At the r2SCAN+rVV10 level, Na2SrCeBr8 (P2/m) shows an electron DOS effective mass of 32 m_e, a N_c at 300 K of 4.6e+21 cm^-3, an E_CB2 − E_CB1 of 0.13 eV, an effective mass of holes of 7.4 m_e, a valence-band density-of-states effective mass of 10 m_e and an effective density of states at the valence band edge at 300 K of 8e+20 cm^-3.
At the r2SCAN+U+rVV10 level, CrZnKCl6 (#163) shows an electron DOS effective mass of 16 m_e, a N_c at 300 K of 1.7e+21 cm^-3, a separation between the lowest conduction band and the next one of the same spin of 0.00 eV, a separation between the spin-up and spin-down conduction band minima of 1.09 eV, an effective mass of holes of 14 m_e and a valence-band density-of-states effective mass of 12 m_e.
At the r2SCAN+rVV10 level, SnBaS2 (#14) shows an electron DOS effective mass of 1.1 m_e, a N_c at 300 K of 2.7e+19 cm^-3, an E_CB2 − E_CB1 of 0.21 eV, an effective mass of holes of 0.59 m_e, a valence-band density-of-states effective mass of 0.87 m_e and an effective density of states at the valence band edge at 300 K of 2e+19 cm^-3.
At the r2SCAN+U level, PtNiTeO6 (#102) shows an electron DOS effective mass of 0.59 m_e, a N_c at 300 K of 1.2e+19 cm^-3, a separation between the lowest conduction band and the next one of the same spin of 0.36 eV, an effective mass of holes of 6.5 m_e, a valence-band density-of-states effective mass of 7.2 m_e and an effective density of states at the valence band edge at 300 K of 4.8e+20 cm^-3.
According to r2SCAN+rVV10, C6H12CuN4OS2 (#9) has an electron DOS effective mass of 16 m_e, a N_c at 300 K of 1.7e+21 cm^-3, a separation between the lowest conduction band and the next one of the same spin of 0.00 eV, a separation between the spin-up and spin-down conduction band minima of 2.71 eV, an effective mass of holes of 26 m_e and a valence-band density-of-states effective mass of 9.6 m_e.
According to r2SCAN+rVV10, SrTlTeI (#160) has an electron DOS effective mass of 4.5 m_e, a N_c at 300 K of 2.4e+20 cm^-3, an E_CB2 − E_CB1 of 0.32 eV, an effective mass of holes of 0.81 m_e, a valence-band density-of-states effective mass of 0.87 m_e and an effective density of states at the valence band edge at 300 K of 2e+19 cm^-3.
At the r2SCAN+rVV10 level, Sr4GeTeI2 (#10) shows an electron DOS effective mass of 0.47 m_e, a N_c at 300 K of 8.2e+18 cm^-3, an E_CB2 − E_CB1 of 0.58 eV, an effective mass of holes of 0.81 m_e, a valence-band density-of-states effective mass of 1.9 m_e and an effective density of states at the valence band edge at 300 K of 6.8e+19 cm^-3.
According to r2SCAN+U, Sr3CoTi2O9 (P-3m1) has an electron DOS effective mass of 2.7 m_e, a N_c at 300 K of 1.1e+20 cm^-3, a separation between the lowest conduction band and the next one of the same spin of 0.03 eV, an effective mass of holes of 1.9 m_e, a valence-band density-of-states effective mass of 4.6 m_e and an effective density of states at the valence band edge at 300 K of 2.4e+20 cm^-3.
At the r2SCAN+U level, ScMnBi2O6 (#15) shows an electron DOS effective mass of 9.3 m_e, a N_c at 300 K of 7.1e+20 cm^-3, a separation between the lowest conduction band and the next one of the same spin of 0.02 eV, an effective mass of holes of 7.8 m_e, a valence-band density-of-states effective mass of 9.3 m_e and an effective density of states at the valence band edge at 300 K of 7.1e+20 cm^-3.
According to r2SCAN, Sr2SnO4 (Cmce) has an electron DOS effective mass of 0.40 m_e, a N_c at 300 K of 6.4e+18 cm^-3, an E_CB2 − E_CB1 of 2.08 eV, an effective mass of holes of 5.6 m_e, a valence-band density-of-states effective mass of 7.9 m_e and an effective density of states at the valence band edge at 300 K of 5.6e+20 cm^-3.
According to r2SCAN, OsSr3LiO6 (#167) has an electron DOS effective mass of 6.7 m_e, a N_c at 300 K of 4.4e+20 cm^-3, a separation between the lowest conduction band and the next one of the same spin of 0.00 eV, an effective mass of holes of 11 m_e, a valence-band density-of-states effective mass of 21 m_e and an effective density of states at the valence band edge at 300 K of 2.4e+21 cm^-3.
According to r2SCAN+rVV10, C10H12BrNO3S (#4) has an electron DOS effective mass of 9.2 m_e, a N_c at 300 K of 7e+20 cm^-3, an E_CB2 − E_CB1 of 0.00 eV, an effective mass of holes of 4.6 m_e, a valence-band density-of-states effective mass of 6.9 m_e and an effective density of states at the valence band edge at 300 K of 4.5e+20 cm^-3.